First-principles data

| crystal | symmetry | case | theory | remark | result | experimental value |
|---|---|---|---|---|---|---|
| barium hexafluorogermanate | R3̄m | (112̄0) surface, 3.7 Å thick film | PBE+D3 | - | E_vac − E_CBM 3.01 eV | - |
| hcp Y | P63/mmc | - | GGA-PBE | - | mean density of states in a window of roughly ±0.4 eV centred on E_F 1.651 states/eV per atom | - |
| MgHgSeTe | Cm | - | r²SCAN | - | mean atomic volume 31.0 Å³ per atom | - |
| cuprous oxide | Pn3̄m | (111) surface, 9.9 Å thick film | HSE06 | - | E_vac − E_CBM 3.92 eV | Cu2O (Pn-3m): electron affinity = 3.1 eV (approximate value) |
| BiSbTe3 | - | neutral Te vacancy (next to 2 Bi and 1 Sb) in a sheet, 20-atom cell | GGA-PBE | doubtful | valence band maximum below the vacuum level 4.64 eV | - |
| InSbSe3 | R3m | sheet, 2 layers | rVV10 | - | cleavage energy 0.41 J/m^2 | - |
| CoIrCl₆ | C2 | 2D slab, 1L | LDA | - | valence band maximum below the vacuum level 6.48 eV | - |
| ordered Hf₀.₈Ti₀.₂N | R3̄m | neutral Hf vacancy (V_Hf) (site 2 of 2), simulation box of 30 atoms | GGA-PBE | - | mean density of states in a window of roughly ±0.4 eV centred on E_F 0.254 states/eV per atom | - |